{"formula": "ordered Pt₃Si₀.₂₅Ge₀.₇₅", "sg": "P4̄2m, No. 111", "xc": "HSE06 hybrid DFT", "formation enthalpy [eV/atom]": -0.50}